When the aqueous oxidation of the Si-Si bond of Si(OSiH3)(SiH3)2-SiH3 (a cluster model of silicon under its native oxide) by peracetic acid (stepwise oxidative pathway, 1 M etchant, 3 added explicit waters) is calculated with ωB97M-V/SMD//B3LYP-D4 (remark: this method missed its lab check), the Gibbs free energy barrier at 25 °C (largest rise from the reactants or any preceding minimum) is 96.4 kJ/mol, the log10(k_Eyring/s⁻¹) per bond at 25 °C with 1 mol/L etchant is -4.1 and the log k_2 (Eyring, per bond, k_2 in M⁻¹ s⁻¹, 25 °C, infinite dilution) is -4.1. When the reaction of H₃PO₄ with the SiF₂O(SiH₂O)₂ ring (a cluster representing strained SiO₂) in water that breaks the Si–O bond of SiF₂-O (3 additional explicit water molecules, 1 M etchant, associative pathway, not the lowest path found) is calculated with PBE0-D3(BJ)/SMD//B3LYP-D4 (remark: this method missed its lab check), the Gibbs free energy barrier at 25 °C (largest rise from the reactants or any preceding minimum) is 42.4 kJ/mol. We ran ωB97M-V/SMD//B3LYP-D4 on HF-induced splitting of SiH(GeH₃)₂-GeH₃ (SiGe model cluster) at its Si–Ge bond under aqueous conditions (3 additional explicit H₂O, etchant at 1 mol L⁻¹, associative reaction path) (remark: this method missed its lab check; ωB97M-V's barriers for Ge and SiGe are far above those from measured etch rates) and found that its Gibbs free energy barrier at 25 °C (largest rise from the reactants or any preceding minimum) is 105.8 kJ/mol, its log10(k_Eyring/s⁻¹) per bond at 25 °C with 1 mol/L etchant is -5.7 and its log k_2 (Eyring, per bond, k_2 in M⁻¹ s⁻¹, 25 °C, infinite dilution) is -5.7. When Si–Ge bond cleavage in SiHF₂-GeH₃ (a cluster model of SiGe) by OH⁻ in aqueous solution (3 additional explicit water molecules, 1 M etchant, associative pathway, not the lowest path found) is calculated with LC-ωPBE-D3(BJ)/SMD//B3LYP-D4 (remark: this method missed its lab check; rough, as a constrained structure stands in for a saddle; ωB97M-V's barriers for Ge and SiGe are far above those from measured etch rates), the Gibbs free energy barrier at 25 °C (largest rise from the reactants or any preceding minimum) is 51.2 kJ/mol. We ran ωB97M-V/SMD//B3LYP-D4 on the wet-etch step in which aqueous OH⁻ breaks the Ge-H bond of SiGe (modeled as the cluster Ge(SiH₃)F₂-H) (3 additional explicit H₂O, etchant at 1 mol L⁻¹, associative reaction path) (remark: this method missed its lab check; rough, as its top isn't a saddle; ωB97M-V's barriers for Ge and SiGe are far above those from measured etch rates) and found that its Gibbs free energy barrier at 25 °C (largest rise from the reactants or any preceding minimum) is 130.5 kJ/mol, its log10(k_Eyring/s⁻¹) per bond at 25 °C with 1 mol/L etchant is -10.1 and its log k_2 (Eyring, per bond, k_2 in M⁻¹ s⁻¹, 25 °C, infinite dilution) is -1.1. We ran ωB97M-V/C-PCM//B3LYP-D4 on Ge-Ge bond oxidation by aqueous peracetic acid (Ge cluster model GeH(GeH₃)₂-GeH₃) (one-step oxidation pathway at c_etchant = 1 M, model with 3 additional explicit H₂O) (remark: this method missed its lab check; B3LYP-D4 and ωB97M-V disagree, so the saddle may be misplaced; probably too high, as this functional overestimates saddles with a long O-O bond; ωB97M-V's barriers for Ge and SiGe are far above those from measured etch rates) and found that its Gibbs free energy barrier at 25 °C (largest rise from the reactants or any preceding minimum) is 159.6 kJ/mol and its log10(k_Eyring/s⁻¹) per bond at 25 °C with 1 mol/L etchant is -15.2. When the aqueous oxidation of the Si-Si bond of Si(SiH3)2(OH)-SiH3 (a cluster model of silicon) by peracetic acid with HF (3 further explicit waters, etchant at 1 mol/L, its parts already together, multistep oxidation) is calculated with r²SCAN-D4/SMD//B3LYP-D4 (remark: this method missed its lab check), the Gibbs free energy barrier at 25 °C (largest rise from the reactants or any preceding minimum) is 76.1 kJ/mol and the base-10 logarithm of the per-bond Eyring rate in s⁻¹ at 25 °C and a pre-associated etchant concentration of 1 mol L⁻¹ is -0.5. When HF-induced Si–H bond breaking in the SiGe model cluster Si(GeH₃)₂F–H in water (3 additional explicit H₂O, etchant at 1 mol L⁻¹, associative reaction path) is calculated with PBE0-D3(BJ)/SMD//B3LYP-D4 (remark: this method missed its lab check), the Gibbs free energy barrier at 25 °C (largest rise from the reactants or any preceding minimum) is 58.6 kJ/mol and the log10(k_Eyring/s⁻¹) per bond at 25 °C with 1 mol/L etchant is 2.5. When the aqueous cleavage of the Si-O bond of Si(OH)3-OHf(OH)3 (a cluster model of a silicate of Hf) by HF with H3O⁺ (3 further explicit waters, etchant at 1 mol/L, its parts already together, an alternative to the lowest path found, associative path) is calculated with PBE0-D3(BJ)/SMD//B3LYP-D4 (remark: this method missed its lab check; the metal has fewer neighbors than in many solids, so may react far more easily than its film; the metal may hold too few waters; forms with a further bridge, which can be much lower, were left out), the Gibbs free energy barrier at 25 °C (largest rise from the reactants or any preceding minimum) is 75.1 kJ/mol. We ran ωB97M-V/SMD//B3LYP-D4 on the aqueous cleavage of the Si-Ge bond of Si(GeH3)(OH)2-GeH3 (a cluster model of SiGe) by HF2⁻ (3 further explicit waters, etchant at 1 mol/L, associative path) (remark: this method missed its lab check; ωB97M-V's barriers for Ge and SiGe are far above those from measured etch rates) and found that its Gibbs free energy barrier at 25 °C (largest rise from the reactants or any preceding minimum) is 50.9 kJ/mol, its log10(k_Eyring/s⁻¹) per bond at 25 °C with 1 mol/L etchant is 3.9 and its log k_2 (Eyring, per bond, k_2 in M⁻¹ s⁻¹, 25 °C, infinite dilution) is 3.9. We ran LC-ωPBE-D3(BJ)/SMD//B3LYP-D4 on the Si–Ge oxidation reaction between HO₂⁻ and the SiF₃–GeH₃ molecular cluster model of SiGe in aqueous solution (stepwise oxidative pathway, 1 M etchant, 3 added explicit waters) (remark: this method missed its lab check; ωB97M-V's barriers for Ge and SiGe are far above those from measured etch rates) and found that its Gibbs free energy barrier at 25 °C (largest rise from the reactants or any preceding minimum) is 62.6 kJ/mol and its log10(k_Eyring/s⁻¹) per bond at 25 °C with 1 mol/L etchant is 1.8. When H₃O⁺-assisted Ge–Si bond oxidation by H₂O₂ in aqueous solution for the GeH₂(SiH₃)-SiH₃ cluster model of SiGe (concerted oxidation pathway, 3 extra explicit waters, 1 mol L⁻¹ pre-associated etchant) is calculated with ωB97M-V/C-PCM//B3LYP-D4 (remark: this method missed its lab check; probably too high, as this functional overestimates saddles with a long O-O bond; ωB97M-V's barriers for Ge and SiGe are far above those from measured etch rates), the Gibbs free energy barrier at 25 °C (largest rise from the reactants or any preceding minimum) is 139.0 kJ/mol and the base-10 logarithm of the per-bond Eyring rate in s⁻¹ at 25 °C and a pre-associated etchant concentration of 1 mol L⁻¹ is -11.6.